the reaction Hf(NH2)Cl2* → HfCl2* + NH2* on Hf/N-terminated HfN(100)
functional: r2SCAN+rVV10//rev-vdW-DF2
remark: this method puts whole depositions too far uphill; the program warned about an electronic state
reaction energy relative to isolated adsorbed species, without coadsorbate interactions: 0.49 eV

reaction of adsorbed cyclo[CCCH2CH2CCCH2CH] with adsorbed O to adsorbed cyclo[CCCH2CHCCCHCH2] and OH on Ir(211)
functional: optB88-vdW//rev-vdW-DF2
remark: not checked against measurements
reaction energy relative to isolated adsorbed species, without coadsorbate interactions: 0.13 eV